DFT results

1. Ca2SeS (space group P4/mmm): HSE06@PBE computed VBM–CBM gap 3.25 eV
2. ScInN2 (space group P3m1), +2.4% biaxial strain in the (0001) plane: DFT (PBEsol) lattice strain Δd/d0 of the (0001) planes -4.072 %